| compound | symmetry | functional | result |
|---|---|---|---|
| CaScPd2Al4 | Amm2, no. 38 | DFT-r2SCAN | absorption cross section per unit volume of a small sphere in water from 400 to 700 nm 19 μm²/μm³; absorption cross section per unit volume of a small sphere in water from 700 to 1350 nm 6.3 μm²/μm³ |
| KSrPtO3 | C2/m, no. 12 | DFT-r2SCAN | bare plasma frequency ωpl 1.76 eV; root mean square (RMS) electron velocity on the Fermi surface 2.33 ×10⁵ m/s; resistivity–mean free path product (ρλ) 55.5 ×10⁻¹⁶ Ω m²; minimum plasma frequency 0.05 eV; Drude plasma energy (maximum over directions) 3.04 eV; ρλ along the most favorable axis 19.5 ×10⁻¹⁶ Ω m² |
| AgSb(SO4)2 | R-3, no. 148 | DFT-r2SCAN | zz component of the S electric-field-gradient tensor in its principal axis system -3.13 ×10²¹ V/m²; sulfur electric field gradient (EFG) asymmetry parameter 0.00; magnitude of the S quadrupole coupling constant 5.25 MHz; S NQR frequency ν_NQR (highest line) 2.62 MHz |
| Ca5Al4 | C2/m, no. 12 | DFT-r2SCAN | ε′(633 nm) -6.1; Im(ε) at 633 nm 15 |
| TaNb2Ga | P4/mmm | DFT-r2SCAN | absorption cross section per unit volume of a small sphere in water from 400 to 700 nm 11 μm²/μm³; absorption cross section per unit volume of a small sphere in water from 700 to 1350 nm 3.2 μm²/μm³ |
| Sc6As3SeS2 | C2/m | DFT-r2SCAN | 3d-projected local density of states at the Fermi level per eV per scandium atom 0.66; 4s-projected local density of states at the Fermi level per eV per arsenic atom 0.003; 4p-projected local density of states at the Fermi level per eV per arsenic atom 0.067; 4p-projected local density of states at the Fermi level per eV per selenium atom 0.070; 3p-projected local density of states at the Fermi level per eV per sulfur atom 0.055 |
| C9H6CoN8O2 | C2, no. 5 | r²SCAN+rVV10 | n(Co 3d) per atom summed over filled states 7.2; occupied Co 3d band center relative to the valence band maximum -1.96 eV; n(C 2p) per atom summed over filled states 2.3; occupied C 2p band center relative to the valence band maximum -5.61 eV; n(O 2p) per atom summed over filled states 4.5; occupied O 2p band center relative to the valence band maximum -3.75 eV |
| Rb2PbSn2S4 | C2/m, no. 12 | DFT-HSE06 | calculated bandgap energy 1.32 eV |
| MnZr2S4 | Cm, no. 8 | DFT-r2SCAN | C46 -9.8 GPa |
| CsTiSe2S | P-1, no. 2 | r²SCAN with spin–orbit coupling | hole-band spin splitting 0.00 meV; valence-band spin-splitting constant 0.00 eV Å; conduction-electron spin splitting 0.00 meV; spin-splitting parameter α of the conduction band 0.00 eV Å |
| MgCo2P2 | I4/mmm, no. 139 | DFT-r2SCAN | calculated bandgap energy 0.00 eV |
| Heusler YAu2In | - | DFT-r2SCAN | imaginary part of the dielectric constant due to interband transitions at 3 eV 5.9; imaginary part of the dielectric constant due to interband transitions at 5 eV 6.4 |